DFT results

substitutional Rh at a site 2.2 Å below the Ti(0001) surface | rev-vdW-DF2 (remark: this method missed its lab check on pure metals; magnetic, but relaxed without spin) | Rh_Ti defect formation energy with chemical potentials from solid Rh and solid Ti: -0.98 eV | segregation energy E<sub>seg</sub> with respect to the same type of site at a depth of 4.5 Å (negative if this site is favoured): 0.11 eV
Ga in place of one Ni atom 1.7 Å below the ferromagnetic Ni(100) surface | r2SCAN+rVV10 on rescaled rev-vdW-DF2 geometries (remark: the same calculation in rev-vdW-DF2 missed its lab check on pure metals) | substitution energy ΔE<sub>sub</sub> (Ga source: GaH<sub>3</sub> gas minus 3/2 H<sub>2</sub>, Ni sink: bulk ferromagnetic Ni): -2.44 eV | segregation energy E<sub>seg</sub> with respect to the same type of site at a depth of 5.2 Å (negative if this site is favoured): 0.11 eV
amorphous Cu<sub>50</sub>Ta<sub>50</sub> with one Cu atom replaced by Be, site-averaged | RPBE on r2SCAN geometries (remark: not checked against measurements; a learned potential made the glass; only 2 sites gave a value) | substitutional defect formation energy (bulk Be and bulk Cu reservoirs): -0.17 eV
substitutional Zr at a site 3.6 Å below the Cu(100) surface | rev-vdW-DF2 (remark: this method missed its lab check on pure metals) | Zr_Cu defect formation energy with chemical potentials from solid Zr and solid Cu: 0.40 eV | segregation energy E<sub>seg</sub> with respect to the same type of site at a depth of 5.4 Å (negative if this site is favoured): 0.09 eV
amorphous Ni<sub>55</sub>W<sub>45</sub> with one Ni atom replaced by Ag, site-averaged | RPBE on r2SCAN geometries (remark: not checked against measurements; a learned potential made the glass) | substitutional defect formation energy (bulk Ag and bulk Ni reservoirs): 1.79 eV
one Hf atom filling a single Si vacancy 5.0 Å beneath the Si/Ti-terminated (210) facet of TiSi, axes labelled so that b < c < a | r2SCAN+rVV10 on rescaled rev-vdW-DF2 geometries (remark: the same calculation in rev-vdW-DF2 missed its lab check on pure metals) | Hf_Si defect formation energy with chemical potentials from solid Hf and solid Si: 3.70 eV
one Sb atom filling a single Al vacancy 4.2 Å beneath the Al/Ru-terminated (110) facet of RuAl | rev-vdW-DF2 (remark: this method missed its lab check on pure metals) | Sb-on-Al defect formation energy E<sub>f</sub> (chemical potentials: gas-phase SbH<sub>3</sub> − 3/2 H<sub>2</sub> for Sb, elemental solid for Al): -0.36 eV
Zr in place of one Ru atom 3.9 Å below the stepped Ru(10-15) surface | RPBE on rescaled rev-vdW-DF2 geometries (remark: the same calculation in rev-vdW-DF2 missed its lab check on pure metals) | Zr_Ru defect formation energy with chemical potentials from solid Zr and solid Ru: -0.59 eV